First-principles data

The (100) surface of ZnPrCa2 (I4/mmm, No. 139) was studied in r2SCAN+rVV10, where its surface energy equals 0.79 J m-2.

The (211) surface of In5Sc3O12 (Ia-3d, No. 230) was studied in r2SCAN (remark: perhaps lowered by a distortion), where its surface energy equals 0.90 J m-2.

The (105) surface of Y2O2Se (I4/mmm, No. 139) was studied in r2SCAN+rVV10, where its surface energy equals 1.11 J m-2.

The (010) surface of AlSi3C3N (Pm, No. 6) was studied in r2SCAN, where its surface energy equals 2.86 J m-2.